Simulation summary

* Bi(SO3)F [P21/m, No. 11]: r²SCAN shortest S–O bond length 1.53 Å, shortest Bi–F bond length 2.15 Å
* Cu3ZnF8 [Cm, No. 8]: r2SCAN+U shortest Cu–F bond length 1.84 Å, shortest Zn–F bond length 1.89 Å